AM05 gives Cs2RuClBr5 (I4mm) (remark: doubtful: it includes the strain energy of another functional's geometry) an E_form of -1.1 eV atom⁻¹.